Simulation summary

## Ba3B6SnGeO16 (space group P1)
DFT (PBEsol) results
density: 4.669 g/cm³
mean distance to the nearest neighbour: 1.608 Å
lattice constant a: 5.111 Å
lattice constant b: 7.700 Å
lattice constant c: 8.788 Å
mean distance from Ge to its 4 nearest neighbours: 1.772 Å